At the AM05 level, Al2InN4Sc (P3m1) (ε_biax = -3% in the (10-10) plane) shows a calculated Eg (direct) of 1.603 eV.